Formula, Space group, System, Theory, Result
ZrRuFeSn, F-43m, "neutral Sn vacancy, 32-atom cell", PBEsol+DMFT, largest paramagnetic-state d-shell local moment at long times 0.913 Bohr magnetons; largest instantaneous d-electron local moment 1.922 Bohr magnetons
Ir2CoNiAl4, P4/mmm, "Au substituting for Ni, 1 in 4", PBEsol+DMFT, largest paramagnetic-state d-shell local moment at long times 0.379 Bohr magnetons; largest instantaneous d-electron local moment 1.372 Bohr magnetons
CoKCl3, No. 194, "(10-10) facet, 5.9 Å thin film", PBEsol+DMFT, largest paramagnetic-state d-shell local moment at long times 2.888 Bohr magnetons; largest instantaneous d-electron local moment 2.909 Bohr magnetons
V7ZrC4S4, No. 36, long dopant–dopant distance, PBEsol+DMFT, largest paramagnetic-state d-shell local moment at long times 0.276 Bohr magnetons; largest instantaneous d-electron local moment 1.819 Bohr magnetons
SnCoFe2, No. 216, "neutral cobalt antisite on the tin site (Co_Sn), 32-atom supercell", PBEsol+DMFT, largest paramagnetic-state d-shell local moment at long times 2.527 Bohr magnetons; largest instantaneous d-electron local moment 2.732 Bohr magnetons
Ir7Fe, No. 225, "neutral vacant iridium site (Va_Ir) (site 1 of 3), 32-atom supercell", PBEsol+DMFT, largest paramagnetic-state d-shell local moment at long times 1.213 Bohr magnetons; largest instantaneous d-electron local moment 2.196 Bohr magnetons
TiTa2C3, No. 164, "neutral vacant titanium site (Va_Ti), 48-atom supercell", PBEsol+DMFT, largest paramagnetic-state d-shell local moment at long times 0.055 Bohr magnetons; largest instantaneous d-electron local moment 1.490 Bohr magnetons
SnPd2Pt2, -, "(100)-oriented slab, ~9 Å thick ({100} of the parent tetragonal lattice)", PBEsol+DMFT, largest paramagnetic-state d-shell local moment at long times 0.042 Bohr magnetons; largest instantaneous d-electron local moment 0.727 Bohr magnetons; mass enhancement factor 1.032
quaternary Heusler SnCoFeTi, -, "neutral tin antisite on the cobalt site (Sn_Co), 32-atom supercell", PBEsol+DMFT, largest paramagnetic-state d-shell local moment at long times 0.970 Bohr magnetons; largest instantaneous d-electron local moment 1.819 Bohr magnetons
Co3Cr, No. 194, "(0001) facet, 7.8 Å thin film", PBEsol+DMFT, largest paramagnetic-state d-shell local moment at long times 1.313 Bohr magnetons; largest instantaneous d-electron local moment 2.577 Bohr magnetons; mass enhancement factor 1.888
WRh5, P-62m, "neutral W vacancy, 36-atom cell", PBEsol+DMFT, largest paramagnetic-state d-shell local moment at long times 0.145 Bohr magnetons; largest instantaneous d-electron local moment 1.311 Bohr magnetons
NiPtO2, -, "(11-20)-oriented slab, thickness t ≈ 7 Å (ordered-cell indices), Cr substitution at the outermost Ni sites", PBEsol+DMFT, largest paramagnetic-state d-shell local moment at long times 2.852 Bohr magnetons; largest instantaneous d-electron local moment 3.029 Bohr magnetons
FeGe5N6O3, No. 1, middle pair, PBEsol+DMFT, largest paramagnetic-state d-shell local moment at long times 4.397 Bohr magnetons; largest instantaneous d-electron local moment 4.453 Bohr magnetons
SnPtTi6, No. 200, "substitutional zinc on the platinum site (Zn_Pt), 1/4 substitution", PBEsol+DMFT, largest paramagnetic-state d-shell local moment at long times 0.186 Bohr magnetons; largest instantaneous d-electron local moment 1.674 Bohr magnetons
Mo2SrSi2C, No. 123, "neutral vacant silicon site (Va_Si), 24-atom supercell", PBEsol+DMFT, largest paramagnetic-state d-shell local moment at long times 0.167 Bohr magnetons; largest instantaneous d-electron local moment 1.739 Bohr magnetons
AgV4Te8, No. 216, "(001) facet, 10.9 Å thin film", PBEsol+DMFT, largest paramagnetic-state d-shell local moment at long times 1.947 Bohr magnetons; largest instantaneous d-electron local moment 2.525 Bohr magnetons
MnPdS2, R-3m, -, PBEsol+DMFT, largest paramagnetic-state d-shell local moment at long times 2.084 Bohr magnetons; largest instantaneous d-electron local moment 2.618 Bohr magnetons
CuSr2O2ClBr, No. 107, -, PBEsol+DMFT, largest paramagnetic-state d-shell local moment at long times 0.811 Bohr magnetons; largest instantaneous d-electron local moment 0.922 Bohr magnetons
VNbP, No. 157, -, PBEsol+DMFT, largest paramagnetic-state d-shell local moment at long times 0.180 Bohr magnetons; largest instantaneous d-electron local moment 1.852 Bohr magnetons
Cr2HfZrN4, R3m, "C substituting for N (site 4 of 8), 4.17% C", PBEsol+DMFT, largest paramagnetic-state d-shell local moment at long times 2.372 Bohr magnetons; largest instantaneous d-electron local moment 2.774 Bohr magnetons
CrTa2S6, No. 12, "neutral vacant tantalum site (Va_Ta), 36-atom supercell", PBEsol+DMFT, largest paramagnetic-state d-shell local moment at long times 2.937 Bohr magnetons; largest instantaneous d-electron local moment 3.203 Bohr magnetons
Mn2FeGe3, Cmmm, -, PBEsol+DMFT, largest paramagnetic-state d-shell local moment at long times 1.961 Bohr magnetons; largest instantaneous d-electron local moment 2.602 Bohr magnetons
Ca3VN3, Cmcm, "(001) surface, 5.0 Å film", PBEsol+DMFT, largest paramagnetic-state d-shell local moment at long times 0.057 Bohr magnetons; largest instantaneous d-electron local moment 1.596 Bohr magnetons
La3FeC3, Cmcm, "(010) surface, 10.6 Å film", PBEsol+DMFT, largest paramagnetic-state d-shell local moment at long times 0.740 Bohr magnetons; largest instantaneous d-electron local moment 1.829 Bohr magnetons; mass enhancement factor 1.397